Relaxed structures from a DFT study of Si on Sb's site in GaSb (F-43m)

They can include metastable forms, forms that only their symmetry keeps from distorting, and reference structures, such as a clean host or a free molecule. Many lattices were held, and may come from another functional. Learned potentials proposed many of the starting structures, and made any amorphous part.

A supercell with the defect (32 Ga, 31 Sb and 1 Si atoms, charge -1), relaxed in r2SCAN:
64
Lattice="0.0002 0 -12.2639 12.2651 0 -0.0002 0 -12.2653 0" pbc="T T T"
Ga 6.118 -12.263 -12.262
Ga 12.263 -6.118 -12.262
Sb 1.52 -10.762 -10.762
Sb 1.546 -4.563 -10.766
Sb 4.563 -1.546 -10.765
Sb 10.762 -1.52 -10.762
Sb 7.669 -10.737 -10.731
Sb 4.597 -7.663 -10.734
Sb 10.737 -7.669 -10.731
Sb 7.663 -4.597 -10.734
Ga 3.067 -12.263 -9.21
Ga 0.008 -9.215 -9.208
Ga 6.131 -9.199 -9.201
Ga 3.054 -6.115 -9.215
Ga 9.199 -6.131 -9.201
Ga 6.115 -3.054 -9.215
Ga 12.262 -3.067 -9.21
Ga 9.215 -0.008 -9.208
Sb 4.6 -10.737 -7.662
Sb 10.742 -10.742 -7.658
Sb 1.535 -7.666 -7.664
Sb 7.668 -7.669 -7.663
Sb 4.596 -4.597 -7.667
Sb 10.736 -4.601 -7.662
Sb 1.533 -1.534 -7.665
Sb 7.666 -1.536 -7.664
Ga 3.06 -9.212 -6.119
Ga 9.203 -9.203 -6.129
Ga 0.008 -6.121 -6.115
Ga 6.131 -6.131 -6.132
Ga 3.066 -3.066 -6.12
Ga 9.212 -3.061 -6.119
Ga 0.005 -0.005 -6.107
Ga 6.121 -0.008 -6.115
Sb 1.562 -10.768 -4.562
Sb 7.672 -10.742 -4.59
Sb 4.599 -7.668 -4.594
Sb 10.741 -7.672 -4.59
Sb 1.519 -4.568 -4.568
Sb 7.668 -4.6 -4.595
Sb 10.767 -1.563 -4.562
Sb 4.567 -1.52 -4.568
Ga 0.005 -9.221 -3.061
Ga 6.121 -9.215 -3.059
Ga 3.067 -6.119 -3.068
Ga 9.215 -6.122 -3.059
Ga 6.119 -3.068 -3.068
Ga 9.221 -0.005 -3.061
Ga 0.131 -2.947 -2.933
Ga 2.947 -0.13 -2.933
Sb 4.568 -10.762 -1.546
Sb 10.768 -10.768 -1.505
Sb 1.533 -7.664 -1.532
Sb 7.666 -7.666 -1.532
Sb 4.563 -4.563 -1.52
Sb 10.762 -4.568 -1.546
Si 1.525 -1.525 -1.54
Sb 7.663 -1.534 -1.533
Ga 2.93 -2.929 -0.135
Ga 0.132 -0.13 -0.118
Ga 3.065 -9.209 0
Ga 9.211 -9.212 -0.007
Ga 6.114 -6.114 -0.013
Ga 9.209 -3.065 0

A supercell with the defect (32 Ga, 31 Sb and 1 Si atoms, charge -1), relaxed in HSE06:
64
Lattice="0.0002 0 -12.2639 12.2651 0 -0.0002 0 -12.2653 0" pbc="T T T"
Ga 6.12 -12.262 -12.262
Ga 12.262 -6.12 -12.262
Sb 1.519 -10.762 -10.762
Sb 1.545 -4.566 -10.764
Sb 4.565 -1.545 -10.764
Sb 10.762 -1.519 -10.762
Sb 7.668 -10.736 -10.731
Sb 4.596 -7.663 -10.734
Sb 10.735 -7.668 -10.731
Sb 7.663 -4.596 -10.734
Ga 3.067 -12.263 -9.21
Ga 0.008 -9.215 -9.209
Ga 6.131 -9.199 -9.2
Ga 3.054 -6.116 -9.214
Ga 9.198 -6.131 -9.2
Ga 6.116 -3.054 -9.214
Ga 12.263 -3.067 -9.21
Ga 9.215 -0.008 -9.209
Sb 4.599 -10.736 -7.662
Sb 10.741 -10.741 -7.659
Sb 1.534 -7.667 -7.664
Sb 7.668 -7.668 -7.663
Sb 4.596 -4.596 -7.667
Sb 10.735 -4.599 -7.663
Sb 1.533 -1.534 -7.666
Sb 7.666 -1.534 -7.664
Ga 3.06 -9.212 -6.118
Ga 9.203 -9.203 -6.128
Ga 0.007 -6.122 -6.116
Ga 6.131 -6.131 -6.131
Ga 3.066 -3.066 -6.119
Ga 9.212 -3.06 -6.118
Ga 0.005 -0.005 -6.109
Ga 6.122 -0.007 -6.116
Sb 1.561 -10.767 -4.564
Sb 7.671 -10.741 -4.59
Sb 4.599 -7.668 -4.595
Sb 10.74 -7.671 -4.59
Sb 1.518 -4.569 -4.569
Sb 7.668 -4.599 -4.595
Sb 10.767 -1.561 -4.564
Sb 4.569 -1.519 -4.569
Ga 0.005 -9.221 -3.061
Ga 6.121 -9.215 -3.058
Ga 3.067 -6.119 -3.068
Ga 9.215 -6.122 -3.058
Ga 6.119 -3.067 -3.068
Ga 9.221 -0.005 -3.061
Ga 0.129 -2.949 -2.936
Ga 2.949 -0.129 -2.936
Sb 4.568 -10.762 -1.547
Sb 10.767 -10.767 -1.506
Sb 1.533 -7.665 -1.532
Sb 7.666 -7.667 -1.532
Sb 4.565 -4.565 -1.521
Sb 10.761 -4.569 -1.547
Si 1.527 -1.528 -1.539
Sb 7.664 -1.533 -1.532
Ga 2.935 -2.935 -0.129
Ga 0.13 -0.13 -0.118
Ga 3.066 -9.211 0.001
Ga 9.213 -9.213 -0.007
Ga 6.116 -6.116 -0.014
Ga 9.211 -3.066 0

A supercell with the defect (32 Ga, 31 Sb and 1 Si atoms, charge -1), relaxed in PBEsol:
64
Lattice="0.0002 0 -12.2639 12.2651 0 -0.0002 0 -12.2653 0" pbc="T T T"
Ga 6.119 -12.262 -12.262
Ga 12.262 -6.119 -12.262
Sb 1.518 -10.763 -10.764
Sb 1.545 -4.562 -10.767
Sb 4.562 -1.545 -10.767
Sb 10.763 -1.518 -10.764
Sb 7.669 -10.736 -10.73
Sb 4.596 -7.662 -10.735
Sb 10.736 -7.669 -10.731
Sb 7.662 -4.596 -10.735
Ga 3.068 -12.262 -9.21
Ga 0.008 -9.216 -9.208
Ga 6.131 -9.198 -9.2
Ga 3.052 -6.114 -9.215
Ga 9.198 -6.131 -9.2
Ga 6.114 -3.052 -9.216
Ga 12.262 -3.067 -9.21
Ga 9.216 -0.008 -9.208
Sb 4.6 -10.736 -7.662
Sb 10.742 -10.743 -7.658
Sb 1.535 -7.666 -7.664
Sb 7.668 -7.668 -7.663
Sb 4.595 -4.595 -7.668
Sb 10.735 -4.6 -7.662
Sb 1.533 -1.533 -7.666
Sb 7.666 -1.535 -7.665
Ga 3.06 -9.212 -6.118
Ga 9.203 -9.203 -6.128
Ga 0.007 -6.122 -6.115
Ga 6.13 -6.13 -6.132
Ga 3.065 -3.065 -6.12
Ga 9.212 -3.06 -6.119
Ga 0.006 -0.006 -6.106
Ga 6.122 -0.007 -6.115
Sb 1.565 -10.769 -4.561
Sb 7.673 -10.742 -4.589
Sb 4.599 -7.668 -4.594
Sb 10.742 -7.673 -4.589
Sb 1.518 -4.567 -4.568
Sb 7.668 -4.6 -4.595
Sb 10.769 -1.565 -4.562
Sb 4.566 -1.518 -4.568
Ga 0.006 -9.224 -3.06
Ga 6.122 -9.216 -3.058
Ga 3.067 -6.119 -3.068
Ga 9.216 -6.122 -3.058
Ga 6.119 -3.067 -3.069
Ga 9.224 -0.006 -3.06
Ga 0.132 -2.949 -2.934
Ga 2.949 -0.132 -2.933
Sb 4.566 -10.763 -1.547
Sb 10.769 -10.77 -1.502
Sb 1.532 -7.663 -1.533
Sb 7.666 -7.667 -1.532
Sb 4.562 -4.562 -1.521
Sb 10.762 -4.567 -1.548
Si 1.525 -1.526 -1.542
Sb 7.663 -1.533 -1.533
Ga 2.931 -2.931 -0.133
Ga 0.133 -0.132 -0.118
Ga 3.065 -9.209 0
Ga 9.212 -9.212 -0.007
Ga 6.114 -6.114 -0.015
Ga 9.21 -3.065 0

A supercell with the defect (32 Ga, 31 Sb and 1 Si atoms, charge -1), relaxed in RPBE:
64
Lattice="0.0002 0 -12.2639 12.2651 0 -0.0002 0 -12.2653 0" pbc="T T T"
Ga 6.119 -12.26 -12.262
Ga 12.261 -6.118 -12.262
Sb 1.516 -10.764 -10.765
Sb 1.547 -4.561 -10.769
Sb 4.561 -1.547 -10.769
Sb 10.763 -1.516 -10.765
Sb 7.668 -10.736 -10.73
Sb 4.595 -7.662 -10.735
Sb 10.736 -7.669 -10.73
Sb 7.662 -4.596 -10.735
Ga 3.068 -12.261 -9.211
Ga 0.008 -9.216 -9.208
Ga 6.13 -9.197 -9.2
Ga 3.051 -6.113 -9.217
Ga 9.197 -6.13 -9.2
Ga 6.113 -3.051 -9.217
Ga 12.261 -3.068 -9.212
Ga 9.216 -0.008 -9.208
Sb 4.6 -10.736 -7.662
Sb 10.743 -10.743 -7.656
Sb 1.535 -7.666 -7.664
Sb 7.668 -7.668 -7.662
Sb 4.595 -4.595 -7.668
Sb 10.735 -4.601 -7.663
Sb 1.532 -1.533 -7.667
Sb 7.666 -1.535 -7.665
Ga 3.06 -9.212 -6.118
Ga 9.203 -9.203 -6.128
Ga 0.007 -6.122 -6.114
Ga 6.13 -6.13 -6.133
Ga 3.065 -3.065 -6.12
Ga 9.212 -3.06 -6.118
Ga 0.006 -0.006 -6.104
Ga 6.122 -0.007 -6.114
Sb 1.568 -10.772 -4.559
Sb 7.675 -10.743 -4.588
Sb 4.6 -7.668 -4.594
Sb 10.742 -7.675 -4.588
Sb 1.515 -4.566 -4.567
Sb 7.667 -4.6 -4.595
Sb 10.771 -1.568 -4.56
Sb 4.565 -1.515 -4.567
Ga 0.007 -9.226 -3.059
Ga 6.122 -9.216 -3.059
Ga 3.067 -6.118 -3.069
Ga 9.216 -6.122 -3.059
Ga 6.118 -3.067 -3.069
Ga 9.226 -0.007 -3.059
Ga 0.137 -2.946 -2.929
Ga 2.946 -0.137 -2.929
Sb 4.565 -10.764 -1.55
Sb 10.763 -4.565 -1.551
Sb 10.771 -10.772 -1.498
Sb 1.532 -7.663 -1.533
Sb 7.666 -7.667 -1.532
Sb 4.56 -4.56 -1.518
Si 1.525 -1.526 -1.541
Sb 7.663 -1.532 -1.533
Ga 2.927 -2.927 -0.137
Ga 0.137 -0.137 -0.12
Ga 3.065 -9.21 -0.001
Ga 9.213 -9.212 -0.007
Ga 6.114 -6.114 -0.016
Ga 9.21 -3.065 -0.001
